HgZnTe2 (space group P-4m2), +3% biaxial strain in the (110) plane, other dimensions held by TPSS => calculated band gap 0.00 eV